Relaxed structures from a DFT study of Al(CH3CH(CH2)CH3)(Me-amd) adsorbed on Al/Cu-terminated θ-CuAl2(101)

They can include metastable forms and reference structures, such as a clean host or a free molecule. Learned potentials proposed many of the starting structures, and made any amorphous part.

A slab (Al65C8Cu32H18N2), relaxed in rev-vdW-DF2 with the first 40 atoms held:
125
Lattice="14.366 0 0 -5.9777 13.0633 0 0 0 25" pbc="T T F"
Al 4.841 0.175 6
Al 9.481 1.808 6
Al -0.245 3.441 6
Al 4.395 5.074 6
Al 9.035 6.707 6
Al -0.691 8.339 6
Al 3.949 9.972 6
Al 8.589 11.605 6
Cu 0.677 1.055 6.348
Cu 5.317 2.688 6.348
Cu 9.958 4.321 6.348
Cu 0.232 5.954 6.348
Cu 4.872 7.587 6.348
Cu 9.512 9.22 6.348
Cu -0.214 10.852 6.348
Cu 4.426 12.485 6.348
Al 12.49 0.901 6.696
Al 2.764 2.534 6.696
Al 7.404 4.167 6.696
Al -2.322 5.8 6.696
Al 2.318 7.433 6.696
Al 6.958 9.066 6.696
Al -2.768 10.699 6.696
Al 1.872 12.332 6.696
Al 7.045 1.556 7.896
Al 11.685 3.189 7.896
Al 1.959 4.822 7.896
Al 6.599 6.455 7.896
Al -3.127 8.088 7.896
Al 1.513 9.721 7.896
Al 6.153 11.353 7.896
Al -3.573 12.986 7.896
Cu 4.492 1.402 8.244
Cu 9.132 3.035 8.244
Cu -0.594 4.668 8.244
Cu 4.046 6.301 8.244
Cu 8.686 7.934 8.244
Cu -1.04 9.567 8.244
Cu 3.6 11.2 8.244
Cu 8.24 12.833 8.244
Al 10.04 0.649 8.583
Al 0.291 2.274 8.581
Al 4.946 3.912 8.59
Al 9.593 5.542 8.585
Al -0.135 7.164 8.598
Al 4.522 8.82 8.568
Al 9.145 10.436 8.592
Al -0.586 12.077 8.586
Al 2.738 2.466 9.726
Al 2.307 7.423 9.726
Al 1.859 12.298 9.747
Al 12.468 0.849 9.771
Al 7.391 4.113 9.765
Al -2.348 5.744 9.773
Al 6.946 9.013 9.766
Al -2.787 10.645 9.767
Cu 3.633 0.086 10.145
Cu 7.836 6.622 10.148
Cu -1.905 8.26 10.143
Cu 2.746 9.915 10.118
Cu 7.38 11.522 10.144
Cu 8.28 1.724 10.155
Cu -1.461 3.358 10.152
Cu 3.19 5.019 10.188
Al 5.738 1.487 10.496
Al 10.358 3.154 10.511
Al 0.622 4.764 10.505
Al 5.294 6.422 10.505
Al 9.916 8.05 10.51
Al 0.187 9.707 10.482
Al 4.828 11.33 10.512
Al -4.899 12.941 10.506
Al 0.223 2.194 11.637
Al 4.898 3.814 11.589
Al -0.19 7.131 11.578
Al 4.441 8.754 11.593
Al 9.965 0.577 11.659
Al 9.522 5.486 11.651
Al 9.063 10.371 11.651
Al -0.668 12.012 11.66
Cu 7.438 0.329 12.042
Cu 12.066 1.976 12.048
Cu 2.341 3.559 11.955
Cu 6.99 5.236 12.038
Cu -2.72 6.877 12.046
Cu 1.923 8.559 11.984
Cu 6.539 10.141 12.034
Cu -3.194 11.767 12.038
Al 2.753 1.195 12.344
Al 2.292 6.136 12.302
Al -2.786 9.374 12.348
Al 1.837 10.999 12.337
Al 6.517 12.648 12.346
Al 7.39 2.835 12.351
Al 12.017 4.473 12.355
Al 6.954 7.744 12.352
H 4.538 5.448 14.267
Al 2.53 8.281 14.262
H 4.212 10.836 14.297
N 2.58 6.212 14.355
H 3.335 4.25 14.802
H 0.686 4.268 14.758
C 3.628 5.31 14.87
H -1.162 7.41 15.042
C 1.374 6.26 15.059
N 0.955 7.498 15.149
H 4.858 8.504 15.16
C 3.925 9.029 15.448
C 4.148 10.548 15.37
H -0.465 8.977 15.514
H 6.322 10.457 15.538
H 2.017 11.047 15.506
C 0.687 5.035 15.551
C -0.361 7.891 15.627
H -0.345 5.241 15.858
H 3.866 5.561 15.917
H 5.634 12.051 15.938
H 3.102 12.399 15.89
C 5.471 10.964 16.02
C 2.975 11.309 15.989
H 1.231 4.61 16.411
H 3.725 8.736 16.498
H -0.49 7.636 16.691
H 5.476 10.697 17.09
H 2.885 11.07 17.062

A slab (Al65C8Cu32H18N2), relaxed in rev-vdW-DF2 with the first 40 atoms held:
125
Lattice="14.366 0 0 -5.9777 13.0633 0 0 0 25" pbc="T T F"
Al 4.841 0.175 6
Al 9.481 1.808 6
Al -0.245 3.441 6
Al 4.395 5.074 6
Al 9.035 6.707 6
Al -0.691 8.339 6
Al 3.949 9.972 6
Al 8.589 11.605 6
Cu 0.677 1.055 6.348
Cu 5.317 2.688 6.348
Cu 9.958 4.321 6.348
Cu 0.232 5.954 6.348
Cu 4.872 7.587 6.348
Cu 9.512 9.22 6.348
Cu -0.214 10.852 6.348
Cu 4.426 12.485 6.348
Al 12.49 0.901 6.696
Al 2.764 2.534 6.696
Al 7.404 4.167 6.696
Al -2.322 5.8 6.696
Al 2.318 7.433 6.696
Al 6.958 9.066 6.696
Al -2.768 10.699 6.696
Al 1.872 12.332 6.696
Al 7.045 1.556 7.896
Al 11.685 3.189 7.896
Al 1.959 4.822 7.896
Al 6.599 6.455 7.896
Al -3.127 8.088 7.896
Al 1.513 9.721 7.896
Al 6.153 11.353 7.896
Al -3.573 12.986 7.896
Cu 4.492 1.402 8.244
Cu 9.132 3.035 8.244
Cu -0.594 4.668 8.244
Cu 4.046 6.301 8.244
Cu 8.686 7.934 8.244
Cu -1.04 9.567 8.244
Cu 3.6 11.2 8.244
Cu 8.24 12.833 8.244
Al 10.033 0.646 8.589
Al 0.312 2.276 8.585
Al 4.949 3.898 8.597
Al 9.607 5.554 8.569
Al -0.137 7.17 8.592
Al 4.499 8.811 8.586
Al 9.149 10.447 8.583
Al -0.602 12.071 8.581
Al 7.391 4.159 9.722
Al 6.945 9.034 9.745
Al 1.845 12.262 9.723
Al 12.477 0.847 9.765
Al 2.737 2.477 9.772
Al -2.335 5.747 9.769
Al 2.298 7.378 9.767
Al -2.789 10.645 9.773
Cu -1.445 3.357 10.148
Cu 3.18 4.993 10.143
Cu 7.831 6.649 10.12
Cu -1.902 8.255 10.146
Cu 2.74 9.882 10.144
Cu 3.625 0.092 10.151
Cu 8.278 1.75 10.183
Cu 7.388 11.522 10.154
Al 5.709 1.498 10.506
Al 10.378 3.158 10.505
Al 0.635 4.784 10.51
Al 5.268 6.442 10.479
Al 9.913 8.064 10.512
Al 0.186 9.673 10.507
Al 4.846 11.283 10.496
Al -4.9 12.951 10.511
Al 9.985 0.547 11.585
Al 0.242 2.22 11.65
Al 4.898 3.863 11.576
Al 9.523 5.488 11.6
Al -0.668 11.99 11.635
Al -0.219 7.104 11.652
Al 4.415 8.747 11.661
Al 9.071 10.376 11.659
Cu 7.429 0.29 11.952
Cu 12.077 1.97 12.036
Cu 2.366 3.61 12.045
Cu 6.999 5.294 11.984
Cu -2.744 6.875 12.039
Cu 1.89 8.499 12.038
Cu 6.545 10.127 12.041
Cu -3.192 11.772 12.049
Al 7.403 2.875 12.286
Al 2.301 6.107 12.348
Al 6.915 7.733 12.33
Al 1.862 10.991 12.344
Al 2.737 1.206 12.355
Al 12.039 4.478 12.355
Al -2.771 9.379 12.352
Al 6.499 12.633 12.351
H 9.69 2.275 14.232
N 7.696 2.938 14.339
Al 7.541 4.998 14.274
H 9.026 7.653 14.332
H 5.914 0.888 14.707
H 8.551 1.012 14.757
C 8.791 2.084 14.837
C 6.487 2.91 15.04
H 3.892 3.913 15.028
N 6 4.122 15.141
H 9.843 5.381 15.199
C 8.969 7.362 15.404
C 5.87 1.641 15.514
H 4.495 5.51 15.525
C 8.869 5.83 15.48
H 6.802 7.682 15.502
C 4.663 4.43 15.622
H -3.227 7.451 15.607
H 4.829 1.783 15.823
H 9.022 2.334 15.886
H 7.763 9.119 15.904
C 7.726 8.023 16.002
H -4.05 8.985 15.985
C 10.242 7.889 16.072
H 6.439 1.234 16.366
H 8.681 5.52 16.527
H 4.548 4.152 16.681
H 10.252 7.63 17.144
H 7.637 7.775 17.073

A slab (Al65C8Cu32H18N2), relaxed in rev-vdW-DF2 with the first 40 atoms held:
125
Lattice="14.366 0 0 -5.9777 13.0633 0 0 0 25" pbc="T T F"
Al 4.841 0.175 6
Al 9.481 1.808 6
Al -0.245 3.441 6
Al 4.395 5.074 6
Al 9.035 6.707 6
Al -0.691 8.339 6
Al 3.949 9.972 6
Al 8.589 11.605 6
Cu 0.677 1.055 6.348
Cu 5.317 2.688 6.348
Cu 9.958 4.321 6.348
Cu 0.232 5.954 6.348
Cu 4.872 7.587 6.348
Cu 9.512 9.22 6.348
Cu -0.214 10.852 6.348
Cu 4.426 12.485 6.348
Al 12.49 0.901 6.696
Al 2.764 2.534 6.696
Al 7.404 4.167 6.696
Al -2.322 5.8 6.696
Al 2.318 7.433 6.696
Al 6.958 9.066 6.696
Al -2.768 10.699 6.696
Al 1.872 12.332 6.696
Al 7.045 1.556 7.896
Al 11.685 3.189 7.896
Al 1.959 4.822 7.896
Al 6.599 6.455 7.896
Al -3.127 8.088 7.896
Al 1.513 9.721 7.896
Al 6.153 11.353 7.896
Al -3.573 12.986 7.896
Cu 4.492 1.402 8.244
Cu 9.132 3.035 8.244
Cu -0.594 4.668 8.244
Cu 4.046 6.301 8.244
Cu 8.686 7.934 8.244
Cu -1.04 9.567 8.244
Cu 3.6 11.2 8.244
Cu 8.24 12.833 8.244
Al 10.048 0.654 8.57
Al 0.306 2.273 8.589
Al 4.948 3.913 8.589
Al 9.594 5.549 8.584
Al -0.153 7.171 8.582
Al 4.503 8.807 8.592
Al 9.146 10.44 8.583
Al -0.585 12.065 8.593
Al 2.291 7.363 9.727
Al 1.854 12.318 9.732
Al 12.474 0.854 9.757
Al 2.74 2.485 9.76
Al 7.393 4.135 9.751
Al -2.341 5.745 9.775
Al 6.943 9.012 9.768
Al -2.794 10.643 9.765
Cu 3.626 0.1 10.144
Cu 8.274 1.745 10.124
Cu -1.457 3.359 10.146
Cu 3.188 4.986 10.146
Cu 7.387 11.517 10.138
Cu 7.832 6.625 10.156
Cu -1.903 8.259 10.152
Cu 2.747 9.911 10.176
Al 5.716 1.552 10.483
Al 10.357 3.165 10.508
Al 0.632 4.775 10.506
Al 5.285 6.399 10.505
Al 9.913 8.053 10.508
Al 0.182 9.675 10.519
Al 4.846 11.319 10.508
Al -4.904 12.951 10.503
Al 9.973 0.581 11.596
Al -0.214 7.096 11.628
Al 4.447 8.727 11.619
Al -0.643 12.034 11.583
Al 0.221 2.205 11.653
Al 4.866 3.851 11.668
Al 9.515 5.477 11.657
Al 9.07 10.382 11.652
Cu 7.445 0.392 11.992
Cu 12.06 1.978 12.036
Cu 2.335 3.603 12.037
Cu 6.988 5.233 12.046
Cu -2.743 6.871 12.043
Cu 1.91 8.462 11.957
Cu 6.544 10.142 12.044
Cu -3.18 11.774 12.028
Al 2.739 1.213 12.332
Al 7.399 2.843 12.339
Al 2.308 6.095 12.345
Al 1.883 11.043 12.314
Al 6.553 12.653 12.315
Al 12.027 4.474 12.359
Al 6.95 7.741 12.351
Al -2.8 9.372 12.352
Al 7.529 0.063 14.333
N 1.936 11.077 14.399
H 4.734 1.222 14.457
H 0.179 9.926 14.49
H 1.644 8.992 14.844
H 5.034 10.411 14.785
H -1.263 11.83 14.898
C 1.157 9.969 14.991
C 3.16 11.386 14.998
N 3.329 12.684 15.04
H 10.608 1.255 15.054
H 5.441 12.752 15.289
H 3.743 9.354 15.403
H -2.796 12.561 15.395
C 10.513 0.267 15.525
C 4.888 0.866 15.5
C 4.151 10.37 15.451
C -1.717 12.539 15.611
C 6.399 0.805 15.773
H 6.792 1.83 15.927
H 0.991 10.145 16.066
H 3.096 1.914 16.186
H 4.592 2.87 16.311
C 4.172 1.859 16.419
H 4.498 10.577 16.474
H 10.45 0.407 16.617
H -1.577 12.134 16.628
H 6.587 0.267 16.723
H 4.278 1.557 17.474

A slab (Al65C8Cu32H18N2), relaxed in rev-vdW-DF2 with the first 40 atoms held:
125
Lattice="14.366 0 0 -5.9777 13.0633 0 0 0 25" pbc="T T F"
Al 4.841 0.175 6
Al 9.481 1.808 6
Al -0.245 3.441 6
Al 4.395 5.074 6
Al 9.035 6.707 6
Al -0.691 8.339 6
Al 3.949 9.972 6
Al 8.589 11.605 6
Cu 0.677 1.055 6.348
Cu 5.317 2.688 6.348
Cu 9.958 4.321 6.348
Cu 0.232 5.954 6.348
Cu 4.872 7.587 6.348
Cu 9.512 9.22 6.348
Cu -0.214 10.852 6.348
Cu 4.426 12.485 6.348
Al 12.49 0.901 6.696
Al 2.764 2.534 6.696
Al 7.404 4.167 6.696
Al -2.322 5.8 6.696
Al 2.318 7.433 6.696
Al 6.958 9.066 6.696
Al -2.768 10.699 6.696
Al 1.872 12.332 6.696
Al 7.045 1.556 7.896
Al 11.685 3.189 7.896
Al 1.959 4.822 7.896
Al 6.599 6.455 7.896
Al -3.127 8.088 7.896
Al 1.513 9.721 7.896
Al 6.153 11.353 7.896
Al -3.573 12.986 7.896
Cu 4.492 1.402 8.244
Cu 9.132 3.035 8.244
Cu -0.594 4.668 8.244
Cu 4.046 6.301 8.244
Cu 8.686 7.934 8.244
Cu -1.04 9.567 8.244
Cu 3.6 11.2 8.244
Cu 8.24 12.833 8.244
Al 10.032 0.64 8.591
Al 0.308 2.278 8.591
Al 4.955 3.916 8.583
Al 9.573 5.538 8.582
Al -0.134 7.173 8.592
Al 4.507 8.807 8.585
Al 9.135 10.431 8.589
Al -0.567 12.084 8.569
Al 2.755 2.503 9.75
Al -2.348 5.728 9.727
Al -2.791 10.684 9.719
Al 12.466 0.849 9.765
Al 7.386 4.111 9.776
Al 2.305 7.379 9.77
Al 6.932 9.01 9.771
Al 1.858 12.28 9.766
Cu 3.635 0.115 10.12
Cu 8.27 1.724 10.147
Cu -1.453 3.352 10.145
Cu 2.75 9.886 10.145
Cu 7.371 11.528 10.143
Cu 3.193 4.991 10.155
Cu 7.826 6.626 10.152
Cu -1.891 8.275 10.173
Al 5.719 1.533 10.508
Al 10.359 3.139 10.507
Al 0.646 4.765 10.504
Al 5.275 6.419 10.508
Al 9.911 8.042 10.52
Al 0.213 9.676 10.504
Al 4.826 11.317 10.509
Al -4.91 12.987 10.472
Al 9.515 5.461 11.626
Al -0.19 7.091 11.623
Al 9.081 10.398 11.575
Al -0.646 12.003 11.579
Al 9.95 0.572 11.656
Al 0.224 2.222 11.666
Al 4.876 3.845 11.659
Al 4.436 8.749 11.652
Cu 7.419 0.341 12.039
Cu 12.063 1.967 12.039
Cu 2.35 3.596 12.045
Cu 6.986 5.237 12.043
Cu -2.726 6.826 11.956
Cu 1.908 8.504 12.047
Cu 6.554 10.143 12.043
Cu -3.182 11.825 11.967
Al 2.743 1.201 12.336
Al 12.036 4.458 12.346
Al -2.736 9.416 12.305
Al 1.89 11.012 12.337
Al 7.388 2.839 12.36
Al 2.313 6.103 12.354
Al 6.931 7.739 12.355
Al 6.494 12.638 12.351
Al -3.385 11.438 14.286
N -2.777 9.458 14.378
H 0.402 0.493 14.506
H 9.91 8.198 14.462
H 0.201 8.875 14.62
H -2.938 7.359 14.838
H -0.289 12.793 14.784
C -3.487 8.304 14.971
C -1.614 9.897 15.026
N -1.609 11.204 15.099
H 8.661 11.113 15.213
C -0.528 8.972 15.451
C -4.882 11.785 15.526
C -0.494 12.019 15.541
C 0.593 0.175 15.553
H 2.596 1.067 15.56
H -0.92 7.969 15.658
H 0.426 11.438 15.687
H 6.884 12.727 15.873
H -3.674 8.478 16.043
C 1.653 1.112 16.134
H 1.318 2.16 16.124
C 13.637 0.31 16.313
H 13.265 1.347 16.292
H 0.011 9.342 16.332
H -0.761 12.527 16.481
H -4.603 11.47 16.551
H 1.882 0.835 17.178
H 13.765 0.013 17.367
